Computed values

| compound | symmetry | system | functional | remark | result |
|---|---|---|---|---|---|
| HCOOH on Cl/Ru(0001) at an Cl precoverage of 5.9 atoms/nm² | - | supercell area of 1.02 nm² | r²SCAN+rVV10//rev-vdW-DF2 | the same calculation in rev-vdW-DF2 missed its lab check on clean surfaces | surface binding energy of the adsorbate, E_b (negative if bound) -1.03 eV; change in E_ads with respect to the pristine surface (positive = less strongly bound) -0.01 eV |
| H-terminated Ge(111) (one H per surface Ge atom) | - | etch step (*Ge)3Ge(CH3) + H2O(g) → (*Ge)2Ge(CH3)(OH) + *GeH (H2O breaking the Ge-Ge back bond), cell area 1.25 nm² | r²SCAN+rVV10 | - | equilibrium length of the product's new Ge-O bond 1.82 angstrom; equilibrium length of the product's new Ge-H bond 1.54 angstrom |
| atomic Cl adsorbed on Al-terminated Al3Ta(110) precovered with 8.6 Cl per nm² | - | supercell area of 1.4 nm² | rev-vdW-DF2 | the surface itself rearranges; an adsorbed state may be short-lived; the layer has a lower arrangement that the search missed; may include a further rebuilding of the surface | net Bader charge of the adsorbate -0.79 e; ΔΦ (after minus before adsorption) -0.09 eV; highest-frequency harmonic mode of the adsorbate 292 1/cm |
| gas-phase ligand exchange between AlHF2 and SiH4 to form AlH2F and SiH3F | - | - | transition-state theory with Eckart tunneling on ωB97M-V//ωB97X-D3(BJ) | not checked against measurements | log10 rate constant (cm3 molecule-1 s-1, 100 °C, high-P limit) -20.4; log10 rate constant (cm3 molecule-1 s-1, 200 °C, high-P limit) -18.9; log10 rate constant (cm3 molecule-1 s-1, 300 °C, high-P limit) -17.8; log10 rate constant (cm3 molecule-1 s-1, 400 °C, high-P limit) -17.0 |
| decomposition of adsorbed SiH2I2 to adsorbed SiH2I and adsorbed I on silicon-terminated C54 TiSi2(111) with 10.3 preadsorbed chlorine atoms per square nanometer | - | supercell area of 1.36 nm² | harmonic transition-state theory on optB88-vdW//rev-vdW-DF2 | the same calculation in rev-vdW-DF2 missed its lab check on clean surfaces' barriers; the layer has a lower arrangement that the search missed; the barrier may be too high, as the path starts above the reactants' lowest state; the surface itself rearranges; counts from the reactant's rearranged layer; the top may be too high, as its layer is in a higher form than the reactant's; may include a further rebuilding of the surface; no saddle was found on the path | log10 of the reactive sticking probability at 300 °C, assuming no blocking by the layer -18.3 |
| cubic RuSi (ruthenium monosilicide) | Pm-3m | V_Ru–He complex, He adjacent to 8 Si and 6 Ru | DFT-r2SCAN | rough, from a coarse k-mesh | V_rel -1.9 Å³ |
| Si0.5Ge0.5(100)-(2 × 1) with singly H-capped dimer atoms and 13.1 × 10¹⁴ cm⁻² of added O | - | recoil ejection of SiO from the surface, outward kick normal to the surface on all of SiO including shared ligands, 3 Si-O and 1 O-Si bonds to the surface, Si 4.83 Å below the highest atom, A = 1.22 nm², T = 0 K | DFT-r2SCAN | not checked against measurements | E_removal (neutral SiO to infinite separation, unrelaxed) 15.78 eV |
| amorphous InGaZnO4 surface model (OH coverage = 6.9 nm⁻²) | - | band of the Ga-O stretch of OH bonded to Ga (the lower in wavenumber of 2 such; one mode per cell) at the reacting site before the step O-H* + O-AlCl2* → (O)2AlCl* + HCl (earlier: AlCl3 monomer binds at O-H and loses Cl as HCl), 1.2 nm² surface cell | DFT-PBEsol | such values missed their lab check in r2SCAN+rVV10; one small patch, and a learned potential made the glass; other bonds also changed, which the equation doesn't show | harmonic wavenumber 599 1/cm |
| gas-phase oxidative-addition pathway from IrCl3 + CH3CH2I to Ir(C2H5)Cl3I | - | - | ωB97X-D3(BJ) | - | S(TS) − S(separated reactants) at 298 K and 1 bar on the singlet spin surface -198.7 J/(mol K); ZPE correction to the singlet barrier height measured from the isolated reactants -1.5 kJ mol⁻¹ |
| SiMe3Cl adsorbed on AlN(0001), with three F for every four top Al atoms | - | coverage 1.00 per nm², reacted: split into SiC3H9 (on F) and Cl (on Al), 1 Si-Cl bond opened | HSE06-D3//r²SCAN+rVV10 | not checked against measurements; the slab has an unscreened polarization field; other products may be lower | reactive chemisorption energy, gas-phase reference (negative = exothermic) -2.26 eV |
| shorted FeCAP made of (001)-oriented Pca21 ZrO2 and W(110) electrodes | - | 8 cation planes thick, bcc W strained to fit the film, abrupt single-domain model, polarization counted from cubic fluorite, with 1/2 O added and 1/2 H added for each outermost cation at its top interface, polarized toward the top interface, planes counted from the interface that the polarization points away from | r²SCAN+rVV10 | not checked against measurements | plane-resolved DOS at E = E_F in cation plane no. 1 0.11 per eV per cation; plane-resolved DOS at E = E_F in cation plane no. 2 0.0068 per eV per cation; plane-resolved DOS at E = E_F in cation plane no. 3 0.00034 per eV per cation; plane-resolved DOS at E = E_F in cation plane no. 4 2.9e-05 per eV per cation; plane-resolved DOS at E = E_F in cation plane no. 5 3.1e-05 per eV per cation; plane-resolved DOS at E = E_F in cation plane no. 6 0.00044 per eV per cation |
| aqueous half-reaction [TiO2Cl(OH)]²⁻ + H2O + H⁺ + e⁻ ⇌ [TiCl(OH)4]²⁻ | - | - | ωB97M-V/C-PCM//B3LYP-D4 with no outer waters | the same calculation in ωB97M-V/SMD missed its lab check | standard electrode potential vs SHE 0.15 V |